With r2SCAN, we obtain for the monoclinic Zr₆Nb₆C₁₁(221̄) surface in No. 12 a surface energy per unit area of 2.2 J m⁻².
Calculations on rhombohedral Bi₃In₃Se₈ in No. 166 with r2SCAN+rVV10 yield an E_form of -0.5 eV/atom.